Mg1 Mn1 Sn1 in P4/nmm, #129 was studied in DFT-r2SCAN, where its net spin moment equals 0.00 μB per atom.
Fe4 Pd1 Zr1 in F4̄3m, #216 was studied in rev-vdW-DF2, where its net spin moment equals 1.31 μB per atom.